First-principles data

With r²SCAN, we obtain for RuRhSn4 [I4/mcm] a states at Fermi level with spin-orbit coupling of 0.44 per eV per atom.
With r²SCAN, we obtain for La2YSi2 [P4/mbm] a magnetic moment of 0.1 μB/atom.
Calculations on lead chloride hydroxide [C2/m] with r2SCAN+rVV10 yield a shear modulus of 14.8 GPa, a Young's modulus of 39.4 GPa, a Poisson ratio of 0.33, a density of 6.25 g/cm³, a hydrostatic bulk modulus of 36.9 GPa and a universal anisotropy index of 0.46. Experimentally, it has a density of 6.2 g/cm³ (paralaurionite).
Calculations on Tl2MnAuBr6 [P1] with r2SCAN+U+rVV10 yield a sizes of spin moments (with spin-orbit coupling, Mn) of 4.07 μB and a net spin moment (with spin-orbit coupling) of 4.02 μB per formula unit.
Calculations on YPSe2S2 [P-1] with r2SCAN+rVV10 yield a shear modulus of 12.6 GPa, a Young's modulus of 32.3 GPa, a Poisson ratio of 0.28, a density of 3.80 g/cm³, a hydrostatic bulk modulus of 20.9 GPa and a universal anisotropy index of 2.8.
With r²SCAN, we obtain for Pd3BiAs [Immm] a mean Bader charge (Pd) of -0.17 e, a mean Bader charge (Bi) of 0.42 e and a mean Bader charge (As) of 0.09 e.
Calculations on TiVCrMn [P4mm] with r²SCAN yield a magnetisation of 0.41 T and a spin polarisation at Fermi level of -70 %.
Calculations on C12H8ClFN4O7 [P-1] with r2SCAN+rVV10 yield an electrons per atom (filled shells, C 2p) of 2.5, a band centre from the valence band top (filled shells, C 2p) of -4.90 eV, an electrons per atom (filled shells, H 1s) of 0.6, a band centre from the valence band top (filled shells, H 1s) of -6.46 eV, an electrons per atom (filled shells, O 2p) of 4.4 and a band centre from the valence band top (filled shells, O 2p) of -3.60 eV.